{"compound": "CH3CHOH adsorbed on Br-precovered Mo(110) with 5.3 Br atoms per nm²", "system": "1.12 nm² cell", "method": "RPBE//rev-vdW-DF2", "remark": "the same calculation in rev-vdW-DF2 missed its lab check on clean surfaces; the layer rearranges into a higher form than its reference, and a lower one may exist", "formation energy relative to CH4(g), H2O(g) and H2(g) [eV]": 2.97, "adsorption energy difference from the bare surface (positive if weaker) [eV]": 0.83}
{"compound": "isolated Cr⁰–Ta⁰ atom pair", "system": "lowest electronic state found, relative to the separate atoms", "method": "scalar-relativistic LDA", "remark": "not checked against measurements", "two-body interaction energy at 0.3 Å separation [eV]": 9680.7, "two-body interaction energy at 0.35 Å separation [eV]": 6436.2, "two-body interaction energy at 0.4 Å separation [eV]": 4367.0, "two-body interaction energy at 0.45 Å separation [eV]": 3030.9, "two-body interaction energy at 0.5 Å separation [eV]": 2159.1, "two-body interaction energy at 0.6 Å separation [eV]": 1162.6}